Computed values

r²SCAN predicts that Pd5Bi (C2/m) (remark: metallic, and in good metals electrons carry most of the heat) has a ratio of bulk to shear moduli (K/G) of 4.49, a P-wave velocity VP of 4.01 km s⁻¹, a transverse acoustic velocity of 1.66 km s⁻¹, an average speed of sound of 1.88 km s⁻¹, a Debye temperature of 221 K and a theoretical minimum κL of 0.63 W/m·K.

r²SCAN gives Ba3CrS5 (P6_3/mcm) (remark: metallic, and in good metals electrons carry most of the heat) a ratio of bulk to shear moduli (K/G) of 1.82, a P-wave velocity VP of 4.15 km s⁻¹, a transverse acoustic velocity of 2.34 km s⁻¹, an average speed of sound of 2.60 km s⁻¹, a Debye temperature of 265 K and a theoretical minimum κL of 0.57 W/m·K.

r2SCAN+rVV10 predicts that K2P3 (Fddd) has a ratio of bulk to shear moduli (K/G) of 1.89, a P-wave velocity VP of 4.20 km s⁻¹, a transverse acoustic velocity of 2.34 km s⁻¹, an average speed of sound of 2.60 km s⁻¹, a Debye temperature of 255 K and a theoretical minimum κL of 0.53 W/m·K.

r²SCAN gives Ba4RuIr2O10 (Cmc2_1) a ratio of bulk to shear moduli (K/G) of 2.38, a P-wave velocity VP of 4.65 km s⁻¹, a transverse acoustic velocity of 2.41 km s⁻¹, an average speed of sound of 2.70 km s⁻¹, a Debye temperature of 327 K and a theoretical minimum κL of 0.87 W/m·K.

r2SCAN+rVV10 predicts that C12H8CoN4 (C2/c) has a ratio of bulk to shear moduli (K/G) of 1.75, a P-wave velocity VP of 4.61 km s⁻¹, a transverse acoustic velocity of 2.62 km s⁻¹, an average speed of sound of 2.91 km s⁻¹, a Debye temperature of 399 K and a theoretical minimum κL of 1.2 W/m·K.

r2SCAN+rVV10 gives C4H14F2N2O10P2U2 (P-1) a ratio of bulk to shear moduli (K/G) of 1.73, a P-wave velocity VP of 3.32 km s⁻¹, a transverse acoustic velocity of 1.90 km s⁻¹, an average speed of sound of 2.11 km s⁻¹, a Debye temperature of 290 K and a theoretical minimum κL of 0.85 W/m·K.

r²SCAN gives LaPtGa4 (Cmcm) (remark: metallic, and in good metals electrons carry most of the heat) a ratio of bulk to shear moduli (K/G) of 1.92, a P-wave velocity VP of 4.18 km s⁻¹, a transverse acoustic velocity of 2.32 km s⁻¹, an average speed of sound of 2.58 km s⁻¹, a Debye temperature of 286 K and a theoretical minimum κL of 0.68 W/m·K.

r²SCAN gives monoclinic LaPt2Ge2 (P2_1/c) (remark: metallic, and in good metals electrons carry most of the heat) a ratio of bulk to shear moduli (K/G) of 2.69, a P-wave velocity VP of 4.20 km s⁻¹, a transverse acoustic velocity of 2.10 km s⁻¹, an average speed of sound of 2.35 km s⁻¹, a Debye temperature of 260 K and a theoretical minimum κL of 0.64 W/m·K.

r2SCAN+rVV10 predicts that In4SnSe7 (Pc) has a ratio of bulk to shear moduli (K/G) of 2.21, a P-wave velocity VP of 2.78 km s⁻¹, a transverse acoustic velocity of 1.48 km s⁻¹, an average speed of sound of 1.65 km s⁻¹, a Debye temperature of 156 K and a theoretical minimum κL of 0.32 W/m·K.

r²SCAN gives Nb2VSn (Ama2) (remark: metallic, and in good metals electrons carry most of the heat) a ratio of bulk to shear moduli (K/G) of 3.02, a P-wave velocity VP of 5.16 km s⁻¹, a transverse acoustic velocity of 2.48 km s⁻¹, an average speed of sound of 2.78 km s⁻¹, a Debye temperature of 318 K and a theoretical minimum κL of 0.83 W/m·K.

r²SCAN gives Ti2Rh2Cu2InAl (P-4m2) (remark: metallic, and in good metals electrons carry most of the heat) a ratio of bulk to shear moduli (K/G) of 3.42, a P-wave velocity VP of 5.37 km s⁻¹, a transverse acoustic velocity of 2.46 km s⁻¹, an average speed of sound of 2.78 km s⁻¹, a Debye temperature of 338 K and a theoretical minimum κL of 0.96 W/m·K.

r²SCAN gives Dy2ReC2 (Pnma) (remark: metallic, and in good metals electrons carry most of the heat) a ratio of bulk to shear moduli (K/G) of 1.67, a P-wave velocity VP of 4.70 km s⁻¹, a transverse acoustic velocity of 2.71 km s⁻¹, an average speed of sound of 3.01 km s⁻¹, a Debye temperature of 352 K and a theoretical minimum κL of 0.87 W/m·K.

r2SCAN+rVV10 gives C15H22O (P2_1) a ratio of bulk to shear moduli (K/G) of 2.57, a P-wave velocity VP of 3.91 km s⁻¹, a transverse acoustic velocity of 1.98 km s⁻¹, an average speed of sound of 2.22 km s⁻¹, a Debye temperature of 330 K and a theoretical minimum κL of 1.1 W/m·K.

r²SCAN gives CaAg2In5 (Immm) (remark: metallic, and in good metals electrons carry most of the heat) a ratio of bulk to shear moduli (K/G) of 2.87, a P-wave velocity VP of 3.34 km s⁻¹, a transverse acoustic velocity of 1.63 km s⁻¹, an average speed of sound of 1.83 km s⁻¹, a Debye temperature of 188 K and a theoretical minimum κL of 0.44 W/m·K.

r²SCAN predicts that BaSb2B4O12 (C2/c) has a ratio of bulk to shear moduli (K/G) of 1.78, a P-wave velocity VP of 5.76 km s⁻¹, a transverse acoustic velocity of 3.27 km s⁻¹, an average speed of sound of 3.63 km s⁻¹, a Debye temperature of 475 K and a theoretical minimum κL of 1.3 W/m·K.

r²SCAN gives La7Rh5 (C2/m) (remark: metallic, and in good metals electrons carry most of the heat) a ratio of bulk to shear moduli (K/G) of 3.47, a P-wave velocity VP of 3.30 km s⁻¹, a transverse acoustic velocity of 1.51 km s⁻¹, an average speed of sound of 1.70 km s⁻¹, a Debye temperature of 167 K and a theoretical minimum κL of 0.38 W/m·K.